Computed values

| Crystal | Space group | Functional | Remark | Highest zone-center phonon [cm⁻¹] |
|---|---|---|---|---|
| hexagonal CaCsCO₃F | P-6m2, #187 | r2SCAN | without LO-TO splitting | 1474 |